DFT results

Compound; Space group; Theory; Remark; Total magnetic moment per atom [μ_B/atom]
Li3AgF6; R3; r²SCAN; the magnetic order is undecided; 0.2
FeB-type YCu; Pnma; r²SCAN; -; 0.0